In7P6Sb (Cm), Pb substituting for In (site 5 of 7), 1 in 21 by r2SCAN → substitution energy 1.39 eV